First-principles data

Crystal; Space group; Method; Remark; Calculated band gap [eV]; experiment
Sb2Si2O7; Fdd2; G0W0 with spin-orbit coupling; -; 6.84; -
V2W2O11; P212121; r2SCAN+U; -; 1.82; -
LaCu3Sc2O6; P-62m; r²SCAN; -; 2.07; -
Zr7TiNb8O24N8; P1; HSE; -; 3.01; -
TbVO4; I41/amd; HSE; 4f levels left out; 4.49; -
Cd2InAsS2; Cmc21; HSE; -; 1.51; -
scandium sesquiselenide (Sc2Se3); R-3m; HSE; -; 2.13; Sc2Se3 (Fddd): band gap = 2.13 eV
CsRbMgGeTe4; C2; DD-r2SCANH with spin-orbit coupling; -; 2.44; -
HgAs2; P-3m1; HSE; -; 0.98; -
Si17C18; R3; DD-RSH-CAM; -; 3.08; -
stannite CZGeSe; I-42m; HSE; -; 0.81; Cu2ZnGeSe4 (tetragonal): band gap = 1.63 eV
Ba3Al6Ge2O16; P1; HSE; -; 5.45; -
Nd4Ti3O12; R-3; HSE; 4f levels left out; 4.57; -
Hf3Ni3Sb4; I-43d; HSE; -; 0.77; -
Cd2SnP2Se; I-4m2; HSE; -; 0.82; -
RbAuH3; I4/mmm; r2SCAN+rVV10; -; 2.41; -
Zn4P6N12S; I-43m; HSE; -; 5.83; -
Be4AlPSe4; Cmc21; HSE; -; 3.66; -
Tl3BiO3; P213; HSE06 with spin-orbit coupling; -; 2.53; -
NaHg2InTe4; I-4; HSE; -; 0.88; -
Ga2OCl4; P-1; HSE; -; 4.64; -
Cu3Co2GaO6; P63/mcm; r2SCAN+U; -; 1.54; -
Ba16InGa7Nb8O48; Fm-3m; HSE; -; 4.79; -
LiY3Se4; I4/mmm; LAK; -; 0.00; -